First-principles data

BN (boron nitride) (F-43m), (110) slab, thickness t = 8.9 Å by HSE06@PBE => ionization potential (IP) 7.57 eV
PbSe (lead selenide) (Cmcm), two-dimensional crystal, 3-layer stack by PBEsol => ionization potential (IP) 4.49 eV
orthorhombic sodium tantalate(001) (Pnma), thickness t = 10.9 Å by PBEsol => ionization potential (IP) 6.35 eV
HfZrS4 (P2/m), sheet, 2 layers by optB88-vdW => ionization potential (IP) 6.45 eV
zinc-blende Si0.5Ge0.5(110), hydrogen-terminated film, 7.9 Å thick by optB88-vdW => ionization potential (IP) 4.71 eV
ordered W0.5Mo0.5Te2 (C2/m), two-dimensional crystal, 1L by LDA => ionization potential (IP) 5.11 eV
BiScSeTe2, neutral Se-on-Te antisite defect (Se_Te) (next to 2 Bi and 1 Sc) in a sheet, 20-atom host supercell by PBE (remark: doubtful) => ionization potential (IP) 5.36 eV
ordered Sn0.25Si0.75(11-20) (R3m), hydrogen-terminated film, 4.1 Å thick by PBE => ionization potential (IP) 5.10 eV